DFT results

When a neutral lead-on-tin antisite (PbSn) in PbSn2Te3 (Immm) (30-atom cell, from the pure elements) is calculated with rSCAN (remark: doubtful: it includes the strain energy of another functional's geometry), the defect formation energy is -0.6 eV.
When a neutral niobium-on-molybdenum antisite (NbMo) in Ti4NbMo3C4 (R3m) (24-atom cell, from the pure elements) is calculated with DFT (PBEsol), the defect formation energy is -0.5 eV.
When the neutral germanium vacancy (VGe) (site 1 of 5) in Sn3Ge5Se5Te3 (Pm) (32-atom cell, from the pure elements) is calculated with HSE06 hybrid DFT (remark: doubtful: it includes the strain energy of another functional's geometry), the defect formation energy is 1.7 eV.
We ran r2SCAN meta-GGA on the neutral manganese vacancy (VMn) in RbMnSe2 (I-4m2) (36-atom cell, from the pure elements) and found that its defect formation energy is 3.6 eV.